r2SCAN meta-GGA predicts that Sc on Hf's site next to Ti on Hf's site in monoclinic HfO2 (space group P21/c) (charge -1, atom: O with 1 Ti at 1.83 Å, 1 Sc at 2.15 Å and 1 Hf at 2.16 Å, 1.8 Å from the defect) has a Bader charge of O (ground state) of -1.20 e and a change in the Bader charge of O (from the perfect crystal) of 0.09 e.
r2SCAN on r2SCAN+rVV10 geometries gives an O atom (in a molecule with no bond to the surface; bonded to C; accepting 2 H bonds from O) of intact adsorbed HCHO on amorphous SiO2 with 4.1 OH per nm² (coverage 0.69 per nm²) (remark: one small patch, and a learned potential made the glass; the surface is metastable, as it has a lower form; at best metastable, as a reacted form is lower) a Bader charge of O (ground state) of -1.16 e.